Relaxed structures from a DFT study of Ag on B's site in Al7BN8 (Cm)

They can include metastable forms and reference structures, such as a clean host or a free molecule. Learned potentials proposed many of the starting structures, and made any amorphous part.

A periodic cell (AgAl105B14N120, charge +1, atomic moments summing to 2.3 μB), relaxed in r2SCAN with forces of up to 0.10 eV/Å left:
240
Lattice="9.7746 -9.1373 5.2844 -9.7746 -9.1373 -5.2844 4.8652 -9.1373 -10.5552" pbc="T T T"
N -1.697 -20.105 -13.321
N -1.698 -16.445 -13.321
Al -4.917 -16.68 -13.171
Al 0.055 -22.875 -13.132
Al 0.054 -13.675 -13.132
N 0.835 -21.357 -12.273
Ag -2.334 -18.276 -12.321
N 0.555 -18.275 -12.273
N -4.249 -15.222 -12.276
N 0.835 -15.193 -12.273
Al -2.415 -15.096 -12.253
N 2.977 -21.332 -10.67
N 2.977 -15.218 -10.67
N -1.925 -12.175 -10.678
Al -4.919 -15.229 -10.557
Al -0.027 -12.179 -10.556
N 3.116 -24.368 -10.532
Al 0.117 -21.328 -10.527
Al 4.87 -21.324 -10.549
Al 0.062 -18.275 -10.47
N 3.097 -18.275 -10.531
N -1.771 -15.23 -10.531
Al 0.116 -15.222 -10.527
Al 4.87 -15.226 -10.548
N 3.115 -12.183 -10.531
Al 4.857 -9.138 -10.549
N -1.794 -18.275 -10.214
Al 2.452 -10.695 -9.656
N 5.484 -25.906 -9.635
Al 2.473 -22.88 -9.64
N 5.488 -22.822 -9.629
N 0.635 -19.803 -9.614
Al 2.507 -19.783 -9.628
N 5.472 -19.821 -9.63
Al 2.507 -16.768 -9.628
N -4.3 -16.724 -9.624
N 0.635 -16.747 -9.614
N 5.472 -16.729 -9.63
N -4.283 -13.736 -9.643
Al -2.403 -13.721 -9.635
N 0.591 -13.674 -9.631
Al 2.473 -13.67 -9.639
N 5.488 -13.728 -9.629
N 0.582 -10.684 -9.639
N 5.484 -10.644 -9.635
Al -2.426 -16.653 -9.537
Al 4.934 -22.838 -7.855
Al -4.823 -13.698 -7.864
Al 0.056 -13.719 -7.851
Al 4.934 -13.712 -7.855
Al -4.818 -10.674 -7.866
Al 4.858 -10.733 -7.886
Al 0.061 -10.647 -7.856
N 3.02 -22.965 -7.798
N 7.913 -22.638 -7.795
N 7.906 -19.908 -7.795
Al 0.069 -19.818 -7.839
Al 4.942 -19.782 -7.848
Al 9.825 -19.803 -7.849
N 3.03 -19.672 -7.787
N 3.03 -16.879 -7.787
Al 4.942 -16.768 -7.848
Al 0.07 -16.733 -7.839
Al 9.826 -16.748 -7.849
N 7.907 -16.643 -7.795
N 7.913 -13.913 -7.795
N -1.859 -13.831 -7.794
N 3.02 -13.585 -7.797
N -6.737 -10.79 -7.81
N 2.973 -10.813 -7.81
N -1.855 -10.534 -7.801
N 2.973 -7.463 -7.81
N -1.852 -16.595 -7.737
N 0.65 -21.328 -6.98
Al 2.489 -21.321 -6.974
N 5.693 -21.312 -7.009
B 7.324 -21.287 -6.995
N 10.418 -21.31 -6.983
N 0.809 -18.276 -7.01
B 2.444 -18.275 -6.989
N 5.529 -18.275 -6.986
Al 7.366 -18.276 -6.972
N 10.578 -18.275 -7.004
B 7.324 -15.264 -6.995
N -4.075 -15.225 -7.007
B -2.441 -15.219 -6.967
N 0.651 -15.223 -6.981
Al 2.489 -15.231 -6.974
N 5.693 -15.239 -7.009
N 10.418 -15.241 -6.983
Al 7.36 -12.317 -6.969
B -7.32 -12.204 -7.028
N -4.23 -12.188 -7.009
Al -2.391 -12.181 -6.986
N 0.798 -12.188 -7.011
B 2.417 -12.191 -7
N 5.526 -12.191 -6.991
N -4.067 -9.137 -7.028
B -2.434 -9.138 -7.008
N 0.654 -9.138 -6.996
Al 2.497 -9.138 -6.979
N 5.289 -9.138 -7.008
N -6.783 -12.222 -5.462
N 2.968 -18.275 -5.396
N 12.734 -18.275 -5.384
N -1.917 -15.222 -5.379
N 7.849 -15.238 -5.394
N 2.959 -12.177 -5.402
N -1.892 -9.138 -5.414
N 2.959 -6.098 -5.402
N 3.129 -21.323 -5.252
Al 5.004 -21.319 -5.251
Al 4.868 -18.275 -5.272
N 8.003 -18.275 -5.25
Al 9.874 -18.275 -5.252
Al -0.016 -15.228 -5.268
N 3.129 -15.227 -5.252
Al 5.004 -15.231 -5.251
Al 9.747 -15.234 -5.272
Al -4.882 -12.189 -5.295
N -1.754 -12.196 -5.261
Al 0.116 -12.193 -5.256
Al 4.856 -12.183 -5.272
N -6.632 -9.138 -5.257
Al -4.74 -9.138 -5.271
Al 0.001 -9.138 -5.282
Al 0.115 -6.083 -5.256
Al 0.119 -18.275 -5.249
N 8.004 -12.183 -5.247
N 3.058 -9.137 -5.222
Al 4.913 -9.138 -5.183
Al -7.285 -10.69 -4.478
Al -7.285 -7.586 -4.479
N 0.606 -19.824 -4.354
Al 2.487 -19.831 -4.368
N 5.489 -19.772 -4.357
Al 7.368 -19.762 -4.357
Al -2.397 -16.784 -4.356
N 5.489 -16.778 -4.356
Al 7.368 -16.789 -4.357
N 0.606 -16.727 -4.354
Al 2.487 -16.719 -4.368
N 10.357 -16.729 -4.355
Al 12.227 -16.718 -4.372
N -4.283 -13.678 -4.353
Al -2.398 -13.671 -4.356
N 0.607 -13.732 -4.354
Al 2.484 -13.736 -4.372
N 5.492 -13.676 -4.359
Al 7.371 -13.692 -4.351
N -4.224 -10.687 -4.402
Al -2.355 -10.69 -4.391
N -4.225 -7.589 -4.402
Al -2.356 -7.585 -4.392
N 0.607 -4.543 -4.354
Al 2.484 -4.539 -4.372
N 10.366 -13.739 -4.347
Al 7.348 -10.76 -4.253
N 5.475 -10.689 -4.34
N 0.579 -10.643 -4.347
Al 2.454 -10.64 -4.348
N 0.579 -7.633 -4.348
Al 2.454 -7.635 -4.348
Al 0.072 -16.765 -2.577
Al 9.836 -16.766 -2.572
Al 4.956 -16.738 -2.581
Al 0.073 -13.694 -2.58
Al 4.952 -13.714 -2.58
Al 9.83 -13.694 -2.567
Al -4.697 -10.727 -2.624
Al 0.054 -10.671 -2.568
Al 4.936 -10.653 -2.554
Al 0.053 -7.605 -2.568
Al 4.936 -7.621 -2.554
Al -4.698 -7.549 -2.624
Al 0.072 -4.582 -2.58
N -1.845 -16.88 -2.514
N 7.92 -16.879 -2.516
N 3.038 -16.622 -2.525
N 3.034 -13.819 -2.535
N -1.841 -13.584 -2.516
N 7.915 -13.581 -2.51
N -1.874 -10.783 -2.517
N 7.923 -10.817 -2.452
N 3.024 -10.533 -2.514
N 3.024 -7.742 -2.514
N -1.874 -7.492 -2.517
N -1.841 -4.692 -2.516
N 3.034 -4.456 -2.536
N 0.664 -18.275 -1.706
Al 2.506 -18.275 -1.718
Al -2.383 -15.233 -1.703
N 0.822 -15.226 -1.741
B 2.455 -15.209 -1.744
N 5.545 -15.224 -1.724
Al 7.383 -15.231 -1.702
N 10.572 -15.225 -1.726
B 12.192 -15.222 -1.716
B -2.417 -12.212 -1.702
N 0.652 -12.181 -1.713
Al 2.493 -12.181 -1.701
N 5.7 -12.187 -1.722
B 7.334 -12.193 -1.683
Al -2.405 -9.137 -1.7
N 0.807 -9.138 -1.732
B 2.44 -9.138 -1.712
N 5.539 -9.137 -1.709
Al 7.381 -9.138 -1.679
B -2.418 -6.063 -1.702
N 0.652 -6.094 -1.712
Al 2.492 -6.094 -1.701
Al -2.383 -3.042 -1.703
N 0.822 -3.05 -1.741
N 2.991 -15.192 -0.178
N 7.857 -12.191 -0.095
N 2.975 -9.138 -0.12
Al 0.122 -15.219 0.012
Al 4.893 -15.224 -0.01
N 8.02 -15.216 0.023
N 3.133 -12.173 0.022
Al 5.01 -12.182 0.032
Al 9.759 -12.185 0.017
Al 0.121 -9.138 0.024
Al 4.877 -9.138 0.011
N 8.017 -9.138 0.042
N 3.133 -6.103 0.022
Al 5.01 -6.093 0.032
Al 0.122 -3.056 0.012
Al 2.504 -13.662 0.908
N 5.492 -13.735 0.931
Al 7.377 -13.741 0.928
Al 2.491 -10.686 0.915
N 5.496 -10.634 0.929
Al 7.378 -10.628 0.929
Al 2.491 -7.59 0.915
N 5.496 -7.641 0.929
Al 2.503 -4.614 0.908
Al 9.847 -10.648 2.708
N 7.93 -10.533 2.77
B 7.342 -9.138 3.568

A periodic cell (AgAl42B5N48, net moment 2 μB), relaxed in HSE06:
96
Lattice="9.7657 0 0.0055 4.8829 -9.1373 0.0027 -0.0177 0 -10.5579" pbc="T T T"
Al 0.001 0 -10.552
Al 5.002 -6.077 -10.54
N 12.898 -6.09 -10.535
Al 9.887 -3.061 -10.54
N 8.017 -3.048 -10.538
N 3.117 -0.002 -10.511
Al 5.005 -0.001 -10.541
Al 7.364 -7.576 -9.715
N 10.401 -7.588 -9.678
Al 12.261 -7.588 -9.673
Al 2.484 -1.575 -9.722
N 5.526 -1.549 -9.687
Al 7.381 -1.55 -9.677
N 5.483 -7.626 -9.632
Al 2.486 -4.616 -9.635
N 10.365 -4.6 -9.62
N 5.48 -4.537 -9.623
Al 7.365 -4.519 -9.631
N 10.366 -1.512 -9.634
N 3.195 -1.889 -8.053
N 8.07 -7.279 -8.02
Al 4.864 -7.553 -7.877
Al 9.913 -7.549 -7.894
Al 5.021 -1.601 -7.907
Al 9.752 -1.585 -7.877
N 12.729 -7.492 -7.806
N 3.022 -4.805 -7.782
Al 4.93 -4.577 -7.848
Al 9.817 -4.561 -7.845
N 7.907 -4.345 -7.78
N 7.849 -1.654 -7.808
Ag 2.603 -0.02 -7.121
N 5.313 -9.136 -7.013
N 5.531 -6.089 -6.992
N 10.607 -6.068 -6.986
B 12.212 -6.097 -6.999
Al 7.367 -5.961 -6.976
Al 2.488 -3.177 -6.992
N 5.729 -3.073 -6.991
B 7.33 -3.043 -7.003
N 10.416 -3.049 -6.99
N 5.448 -0.007 -7.005
Al 7.355 -0.005 -6.979
N 12.753 -6.103 -5.392
N 7.871 -3.035 -5.393
Al 4.877 -6.093 -5.274
N 3.123 -3.053 -5.257
Al 5.007 -3.05 -5.254
Al 9.762 -3.043 -5.272
Al 4.927 -9.135 -5.202
Al 9.837 -9.135 -5.205
N 8.006 -6.08 -5.247
Al 9.889 -6.085 -5.248
N 7.938 0 -5.226
N 7.979 -9.128 -4.949
Al 2.497 -4.556 -4.369
N 5.498 -4.597 -4.358
Al 7.379 -4.578 -4.361
N 10.382 -4.538 -4.355
N 5.479 -7.589 -4.339
N 10.398 -7.607 -4.33
Al 12.261 -7.626 -4.336
Al 7.357 -7.512 -4.268
Al 2.475 -1.619 -4.28
N 5.514 -1.527 -4.335
Al 7.378 -1.51 -4.338
N 10.364 -1.544 -4.34
Al 4.955 -7.621 -2.554
Al 9.846 -7.59 -2.559
Al 4.96 -4.561 -2.582
Al 9.842 -4.576 -2.58
Al 4.963 -1.546 -2.564
Al 9.84 -1.515 -2.554
N 12.809 -7.749 -2.498
N 7.926 -7.444 -2.459
N 7.926 -4.683 -2.529
N 3.044 -4.456 -2.538
N 3.043 -1.688 -2.471
N 7.927 -1.387 -2.501
N 10.594 -9.136 -1.739
N 5.713 -6.083 -1.734
B 7.355 -6.067 -1.707
N 10.438 -6.077 -1.71
Al 12.275 -6.089 -1.697
B 2.472 -3.075 -1.717
N 5.555 -3.058 -1.714
N 10.596 -3.054 -1.735
Al 7.392 -3.047 -1.699
N 0.678 0.001 -1.712
Al 2.516 0 -1.696
B 7.351 0.001 -1.719
N 7.863 -6.042 -0.169
N 2.979 -3.1 -0.189
N 7.89 0.001 -0.136
Al 9.765 -6.084 -0.001
Al 4.88 -3.052 -0.005

A periodic cell (AgAl42B5N48, charge -1, net moment 1 μB), relaxed in HSE06 with forces of up to 0.12 eV/Å left:
96
Lattice="9.7657 0 0.0055 4.8829 -9.1373 0.0027 -0.0177 0 -10.5579" pbc="T T T"
N 8.012 -9.136 -10.532
Al 5.009 -6.073 -10.538
N 12.904 -6.087 -10.533
N 8.022 -3.05 -10.536
Al 9.892 -3.063 -10.537
Al 5.013 0 -10.544
Al 7.378 -7.578 -9.715
N 10.423 -7.593 -9.686
Al 12.273 -7.588 -9.668
Al 2.496 -1.558 -9.72
N 5.541 -1.544 -9.689
Al 7.391 -1.548 -9.672
N 5.487 -7.625 -9.641
Al 2.489 -4.612 -9.628
N 10.367 -4.603 -9.618
N 5.485 -4.532 -9.621
Al 7.372 -4.525 -9.624
N 10.372 -1.513 -9.638
N 8.091 -7.242 -8.077
N 3.207 -1.895 -8.081
Al 4.885 -7.558 -7.878
Al 9.896 -7.553 -7.905
Al 5.014 -1.585 -7.909
Al 9.768 -1.578 -7.876
N 12.746 -7.49 -7.804
N 3.031 -4.799 -7.778
Al 4.94 -4.573 -7.843
Al 9.822 -4.565 -7.84
N 7.913 -4.336 -7.773
N 7.863 -1.645 -7.808
Ag 2.589 -0.003 -7.05
N 5.541 -6.088 -6.992
N 10.615 -6.073 -6.987
B 12.219 -6.094 -7.002
Al 7.384 -5.982 -6.992
Al 2.501 -3.154 -6.995
N 5.734 -3.064 -6.991
B 7.337 -3.039 -7.006
N 10.423 -3.048 -6.99
N 0.43 0.001 -7.015
N 5.447 -0.001 -6.987
Al 7.353 0.001 -6.972
N 12.764 -6.104 -5.394
N 7.882 -3.032 -5.396
Al 4.89 -6.089 -5.274
N 8.012 -6.087 -5.252
Al 9.894 -6.093 -5.25
N 3.13 -3.05 -5.254
Al 5.012 -3.044 -5.255
Al 9.773 -3.047 -5.271
Al 0.068 0 -5.204
Al 4.907 0 -5.18
N 7.956 0.001 -5.223
N 7.981 -9.136 -4.867
Al 2.511 -4.554 -4.372
N 5.512 -4.591 -4.36
Al 7.393 -4.583 -4.369
N 10.395 -4.545 -4.356
N 5.484 -7.583 -4.341
N 10.416 -7.603 -4.328
Al 12.272 -7.629 -4.336
Al 7.376 -7.54 -4.266
Al 2.493 -1.596 -4.271
N 10.367 -1.554 -4.337
N 5.534 -1.534 -4.332
Al 7.39 -1.507 -4.339
Al 4.968 -7.619 -2.561
Al 9.845 -7.588 -2.565
Al 4.967 -4.559 -2.586
Al 9.849 -4.578 -2.583
Al 4.962 -1.549 -2.57
Al 9.85 -1.518 -2.557
N 12.82 -7.748 -2.493
N 7.934 -4.673 -2.535
N 3.052 -4.463 -2.538
N 3.044 -1.718 -2.452
N 7.937 -1.386 -2.495
N 7.928 -7.416 -2.448
Al 7.412 -9.136 -1.715
B 12.244 -9.136 -1.716
N 5.712 -6.077 -1.733
B 7.365 -6.067 -1.704
N 10.442 -6.078 -1.706
Al 12.279 -6.089 -1.696
B 2.483 -3.068 -1.708
N 5.561 -3.057 -1.711
N 10.596 -3.059 -1.731
Al 7.398 -3.046 -1.699
N 0.688 0.001 -1.72
N 5.717 0 -1.746
N 7.864 -6.035 -0.178
N 2.982 -3.102 -0.182
N 7.906 0.001 -0.137
Al 9.765 -6.091 0.005
Al 4.883 -3.045 0
Al 0.036 -0.001 0

A periodic cell (AgAl42B5N48, charge -2), relaxed in HSE06:
96
Lattice="9.7657 0 0.0055 4.8829 -9.1373 0.0027 -0.0177 0 -10.5579" pbc="T T T"
Al 5.005 -6.075 -10.54
Al 9.735 -6.099 -10.545
N 12.899 -6.079 -10.534
N 8.016 -3.06 -10.537
Al 9.888 -3.064 -10.537
Al 4.853 -3.04 -10.549
Al 0.013 -0.001 -10.55
N 3.12 -0.001 -10.537
Al 5.005 -0.001 -10.547
Al 7.377 -7.583 -9.695
N 10.421 -7.599 -9.692
Al 12.266 -7.582 -9.668
Al 2.495 -1.557 -9.699
Al 7.383 -1.557 -9.671
N 5.539 -1.539 -9.695
N 5.482 -7.622 -9.641
Al 2.485 -4.603 -9.625
N 10.361 -4.605 -9.62
N 5.479 -4.533 -9.623
Al 7.367 -4.535 -9.622
N 10.366 -1.516 -9.639
N 8.124 -7.229 -8.086
N 3.242 -1.912 -8.091
Al 4.858 -7.568 -7.871
Al 9.906 -7.574 -7.893
Al 5.024 -1.565 -7.896
Al 9.742 -1.569 -7.869
N 12.717 -7.448 -7.816
N 3.017 -4.791 -7.777
Al 4.925 -4.568 -7.844
Al 9.808 -4.572 -7.841
N 7.899 -4.348 -7.774
N 7.836 -1.69 -7.82
Ag 2.487 -0.004 -7.059
N 5.534 -6.087 -6.999
N 10.61 -6.068 -6.987
B 12.207 -6.098 -7.024
Al 7.382 -6.005 -7
Al 2.499 -3.134 -7.003
N 5.728 -3.072 -6.99
N 10.417 -3.051 -6.998
B 7.323 -3.041 -7.026
N 0.237 0.001 -7.028
N 5.53 -0.001 -6.99
Al 7.444 -0.001 -6.966
N 12.763 -6.103 -5.382
N 7.881 -3.036 -5.386
Al 4.886 -6.102 -5.279
N 8.005 -6.086 -5.252
Al 9.888 -6.091 -5.256
N 3.123 -3.053 -5.255
Al 5.006 -3.048 -5.258
Al 9.769 -3.037 -5.277
Al 0.038 0 -5.232
Al 4.925 -0.001 -5.208
N 7.926 -0.001 -5.175
N 3.139 0 -4.853
Al 2.501 -4.555 -4.377
N 5.501 -4.599 -4.36
Al 7.383 -4.584 -4.375
N 10.384 -4.54 -4.357
N 5.482 -7.593 -4.341
Al 7.378 -7.557 -4.284
N 10.408 -7.593 -4.326
Al 12.258 -7.624 -4.329
Al 2.495 -1.581 -4.287
N 5.526 -1.546 -4.329
Al 7.376 -1.515 -4.332
N 10.366 -1.546 -4.339
Al 4.961 -7.622 -2.564
Al 9.83 -7.589 -2.572
Al 4.958 -4.561 -2.586
Al 9.84 -4.579 -2.583
Al 4.948 -1.55 -2.575
Al 9.844 -1.517 -2.561
N 12.812 -7.747 -2.484
N 7.914 -7.415 -2.452
N 7.926 -4.671 -2.538
N 3.044 -4.468 -2.542
N 3.031 -1.723 -2.455
N 7.931 -1.391 -2.487
N 5.705 -6.079 -1.737
B 7.358 -6.072 -1.707
N 10.432 -6.08 -1.704
Al 12.271 -6.089 -1.693
B 2.476 -3.067 -1.71
N 5.549 -3.059 -1.708
N 10.588 -3.059 -1.734
Al 7.388 -3.049 -1.696
N 0.681 0 -1.718
Al 2.523 -0.001 -1.721
N 5.709 0 -1.75
B 7.354 -0.001 -1.714
N 7.854 -6.041 -0.184
N 2.971 -3.099 -0.188
N 7.902 -0.001 -0.131

A periodic cell (AgAl42B5N48, charge -3, net moment 1 μB), relaxed in HSE06 with forces of up to 0.11 eV/Å left:
96
Lattice="9.7657 0 0.0055 4.8829 -9.1373 0.0027 -0.0177 0 -10.5579" pbc="T T T"
Al 4.851 -3.045 -10.552
Al 4.892 -9.136 -10.549
N 7.993 -9.132 -10.523
Al 5.003 -6.076 -10.55
N 8.007 -3.066 -10.529
Al 9.88 -3.055 -10.536
Al 4.995 -0.01 -10.545
Al 7.379 -7.576 -9.693
N 10.419 -7.602 -9.703
Al 12.266 -7.583 -9.704
Al 2.487 -4.606 -9.663
Al 7.375 -1.567 -9.655
Al 2.493 -1.547 -9.676
N 5.53 -1.546 -9.685
N 5.484 -7.618 -9.641
N 10.361 -4.602 -9.631
N 5.483 -4.539 -9.623
Al 7.371 -4.543 -9.619
N 10.362 -1.512 -9.63
N 8.12 -7.233 -8.081
N 3.233 -1.886 -8.06
Al 4.85 -7.56 -7.874
Al 9.908 -7.573 -7.902
N 12.714 -7.451 -7.857
Al 5.02 -1.562 -7.885
Al 9.738 -1.57 -7.864
N 3.016 -4.778 -7.822
Al 4.924 -4.573 -7.845
Al 9.81 -4.571 -7.849
N 7.9 -4.351 -7.77
N 7.833 -1.694 -7.806
B 12.213 -6.094 -7.052
N 5.098 -9.133 -7.026
Ag 7.354 -9.126 -7.034
N 10.419 -9.133 -6.988
Al 12.337 -9.122 -6.958
N 5.532 -6.087 -6.989
N 10.599 -6.064 -7.009
Al 7.38 -6.008 -6.991
Al 2.504 -3.144 -6.998
N 5.725 -3.073 -6.987
N 10.42 -3.051 -6.999
B 7.326 -3.04 -7.015
N 12.746 -6.103 -5.514
N 7.887 -3.033 -5.385
Al 4.858 -6.103 -5.257
Al 9.905 -6.092 -5.26
Al 5.001 -3.051 -5.254
Al 9.781 -3.043 -5.273
Al 9.826 -9.133 -5.2
N 12.803 -9.115 -5.158
N 8.015 -6.088 -5.248
N 3.12 -3.075 -5.243
Al 0.03 0 -5.228
N 3.153 -0.006 -4.853
N 5.495 -7.605 -4.35
N 5.51 -4.592 -4.363
Al 7.388 -4.586 -4.369
N 10.397 -4.543 -4.359
Al 7.386 -7.564 -4.28
N 10.425 -7.59 -4.328
Al 12.294 -7.56 -4.292
Al 2.533 -4.615 -4.341
Al 2.5 -1.588 -4.281
N 5.528 -1.548 -4.327
Al 7.378 -1.505 -4.326
N 10.367 -1.545 -4.339
Al 4.913 -7.593 -2.579
Al 9.853 -7.597 -2.572
Al 4.912 -4.591 -2.597
Al 9.863 -4.575 -2.582
Al 4.939 -1.562 -2.571
Al 9.838 -1.505 -2.558
N 7.931 -7.415 -2.45
N 7.94 -4.684 -2.533
N 3.009 -4.33 -2.48
N 7.926 -1.431 -2.482
N 12.781 -7.878 -2.425
N 3.025 -1.682 -2.446
Al 12.315 -6.092 -1.801
N 5.555 -9.117 -1.718
Al 7.397 -9.117 -1.712
N 5.728 -6.08 -1.73
B 7.372 -6.069 -1.711
N 10.456 -6.082 -1.717
N 5.541 -3.079 -1.712
Al 7.38 -3.073 -1.694
B 2.478 -3.033 -1.701
N 10.57 -3.037 -1.724
N 5.691 -0.028 -1.739
B 7.353 -0.045 -1.703
N 7.871 -6.041 -0.181
N 2.969 -3.069 -0.163
N 7.899 -0.032 -0.105
Al 9.772 -6.098 -0.006
N 12.916 -6.081 -0.028

A periodic cell (AgAl42B5N48, charge +2, net moment 2 μB), relaxed in HSE06:
96
Lattice="9.7657 0 0.0055 4.8829 -9.1373 0.0027 -0.0177 0 -10.5579" pbc="T T T"
Al 5.007 -0.001 -10.552
Al 5 -6.073 -10.549
N 12.9 -6.095 -10.538
Al 9.882 -3.067 -10.544
N 8.017 -3.045 -10.541
N 3.118 -0.001 -10.523
Al 7.342 -7.582 -9.779
Al 2.458 -1.558 -9.783
N 10.4 -7.587 -9.68
Al 12.266 -7.593 -9.693
N 5.513 -1.552 -9.682
Al 7.379 -1.549 -9.695
N 5.479 -7.632 -9.638
Al 2.483 -4.627 -9.647
N 10.368 -4.6 -9.621
N 5.485 -4.54 -9.624
Al 7.366 -4.514 -9.644
N 10.359 -1.506 -9.635
N 8.066 -7.289 -8.054
N 3.179 -1.848 -8.057
Al 4.868 -7.54 -7.896
Al 9.954 -7.533 -7.909
Al 4.941 -4.586 -7.858
Al 9.825 -4.553 -7.855
Al 5.07 -1.604 -7.91
Al 9.747 -1.599 -7.893
N 12.728 -7.503 -7.802
N 3.032 -4.786 -7.793
N 7.916 -4.357 -7.789
N 7.835 -1.64 -7.802
N 5.533 -6.099 -6.994
N 10.608 -6.06 -6.987
B 12.217 -6.083 -6.978
Al 7.355 -5.938 -6.958
Al 2.472 -3.201 -6.963
N 5.722 -3.078 -6.993
B 7.334 -3.049 -6.985
N 10.416 -3.039 -6.991
N 0.538 -0.001 -7.006
Ag 2.647 -0.002 -7.025
N 5.371 0 -6.995
Al 7.336 -0.001 -6.973
N 12.748 -6.096 -5.402
N 7.863 -3.043 -5.405
Al 4.873 -6.093 -5.273
N 8.006 -6.094 -5.252
N 3.122 -3.046 -5.256
Al 9.755 -3.045 -5.27
Al 9.892 -6.083 -5.243
Al 5.008 -3.056 -5.247
Al 0.052 -0.001 -5.169
Al 4.961 0 -5.169
N 7.949 -0.001 -5.243
N 3.078 0 -4.909
Al 2.491 -4.555 -4.359
N 5.494 -4.602 -4.36
Al 7.374 -4.583 -4.356
N 10.377 -4.536 -4.357
N 5.473 -7.587 -4.335
N 10.398 -7.608 -4.332
Al 12.267 -7.622 -4.336
N 10.356 -1.551 -4.333
N 5.515 -1.53 -4.336
Al 7.384 -1.516 -4.338
Al 7.34 -7.488 -4.238
Al 2.457 -1.65 -4.243
Al 9.852 -7.589 -2.553
Al 4.962 -4.561 -2.58
Al 9.844 -4.578 -2.578
Al 4.968 -1.548 -2.558
N 12.805 -7.751 -2.506
Al 4.948 -7.62 -2.545
N 7.931 -7.445 -2.454
N 7.927 -4.69 -2.53
N 3.043 -4.447 -2.531
N 3.05 -1.688 -2.46
Al 9.833 -1.519 -2.542
N 7.924 -1.388 -2.508
N 5.72 -6.084 -1.735
B 7.35 -6.057 -1.716
N 10.443 -6.078 -1.712
Al 12.276 -6.09 -1.702
B 2.464 -3.09 -1.714
N 5.559 -3.06 -1.716
Al 7.392 -3.05 -1.705
N 10.602 -3.055 -1.731
N 0.679 0 -1.713
Al 2.516 0 -1.712
N 5.712 0 -1.746
B 7.345 -0.002 -1.731
N 7.87 -6.038 -0.163
N 2.986 -3.103 -0.169
N 7.877 -0.003 -0.143
Al 9.771 -6.078 -0.011
Al 4.888 -3.063 -0.015
Al 0.002 0 -0.006

A periodic cell (AgAl42B5N48, charge -4), relaxed in HSE06:
96
Lattice="9.7657 0 0.0055 4.8829 -9.1373 0.0027 -0.0177 0 -10.5579" pbc="T T T"
Al 4.879 -9.133 -10.552
N 7.976 -9.128 -10.51
N 7.989 -3.069 -10.52
Al 9.863 -3.046 -10.535
Al 4.976 -0.016 -10.542
Al 7.37 -7.569 -9.69
N 10.406 -7.604 -9.713
Al 12.258 -7.583 -9.741
Al 2.48 -4.607 -9.699
N 5.513 -1.552 -9.675
Al 2.482 -1.539 -9.651
N 5.476 -7.615 -9.641
Al 7.364 -4.551 -9.617
N 10.352 -4.597 -9.641
N 5.478 -4.543 -9.624
Al 7.36 -1.574 -9.639
N 10.35 -1.507 -9.621
N 8.108 -7.235 -8.076
N 3.219 -1.871 -8.03
Al 4.835 -7.554 -7.876
Al 9.9 -7.571 -7.91
N 12.703 -7.457 -7.899
N 3.008 -4.768 -7.863
Al 9.803 -4.568 -7.857
Al 5.009 -1.56 -7.873
Al 9.726 -1.567 -7.856
Al 4.914 -4.578 -7.846
N 7.893 -4.352 -7.768
N 7.823 -1.696 -7.794
B 12.209 -6.09 -7.087
N 5.08 -9.128 -7.023
Ag 7.338 -9.114 -7.016
N 10.415 -9.127 -6.988
Al 12.337 -9.105 -6.952
N 5.523 -6.087 -6.982
N 10.585 -6.061 -7.031
Al 7.37 -6.009 -6.982
Al 2.501 -3.158 -6.987
N 5.716 -3.074 -6.984
N 10.413 -3.052 -6.999
B 7.319 -3.04 -7.008
N 12.726 -6.105 -5.614
N 7.889 -3.03 -5.382
Al 9.918 -6.091 -5.264
Al 9.787 -3.048 -5.266
Al 4.899 -9.133 -5.219
Al 9.834 -9.127 -5.192
Al 4.821 -6.105 -5.235
N 8.02 -6.09 -5.247
N 3.114 -3.101 -5.229
Al 4.993 -3.057 -5.247
N 12.792 -9.091 -5.144
N 3.158 -0.013 -4.853
N 5.504 -7.613 -4.355
N 5.518 -4.589 -4.365
Al 7.389 -4.588 -4.362
N 10.402 -4.547 -4.359
Al 7.388 -7.568 -4.276
N 10.429 -7.587 -4.327
Al 12.32 -7.488 -4.252
Al 2.561 -4.691 -4.295
Al 2.5 -1.599 -4.275
N 5.523 -1.55 -4.325
Al 7.375 -1.494 -4.321
N 10.363 -1.543 -4.337
Al 4.855 -7.562 -2.595
Al 9.869 -7.601 -2.569
Al 4.856 -4.624 -2.609
Al 9.879 -4.568 -2.581
Al 4.924 -1.574 -2.567
Al 9.821 -1.493 -2.554
N 7.949 -4.688 -2.531
N 7.913 -1.467 -2.479
N 12.747 -7.967 -2.383
N 7.939 -7.415 -2.447
N 2.975 -4.235 -2.434
N 3.013 -1.644 -2.436
Al 12.348 -6.088 -1.906
N 5.537 -9.098 -1.721
Al 7.38 -9.096 -1.707
N 5.745 -6.082 -1.726
B 7.37 -6.074 -1.711
N 10.466 -6.08 -1.726
N 5.526 -3.098 -1.716
Al 7.366 -3.096 -1.694
B 2.47 -2.992 -1.684
N 10.549 -3.011 -1.714
N 5.67 -0.052 -1.727
B 7.339 -0.08 -1.688
N 7.875 -6.042 -0.179
N 12.91 -6.081 -0.069
N 2.96 -3.04 -0.14
N 7.887 -0.057 -0.086
Al 5.01 -6.077 -0.005
Al 9.778 -6.096 -0.024
Al 4.858 -3.049 0.002
